Simulation summary

At the rev-vdW-DF2 level, the band of the symmetric Hf-C stretch of CH bonded to two C and Hf (mixed with the skeletal bend at N bonded to two C and Hf; skeletal bend at HfH bonded to five C, N and O; 2 modes per cell) at the reacting site after the step O-Hf(C5H5)(NMe2)2* → O-HfH(C5H5)(NMe2)* + MeN=CH2 (earlier: HfCp(NMe2)3 binds at O-H and loses NMe2 as HNMe2) on SiO2(101) (α-cristobalite, 4.9 single silanols/nm²) (1.6 nm² cell) (remark: the product may have lower forms) shows a mean length of the stretching bonds of 2.473 Å.

At the r2SCAN+rVV10 level, the band of the Si-H stretch of SiH bonded to four Si (one mode per cell) at the reacting site after the step SiH4(g) → SiH3* + H* (at an adatom and the nearest rest atom (bare Si and bare Si)) on clean Si(111)-2×2 with adatoms (1.5 nm² cell) (remark: the product may have lower forms) shows a mean length of the stretching bonds of 1.497 Å and a Cartesian force constant between the bond's two atoms (along the bond) of 15.9 eV/Å².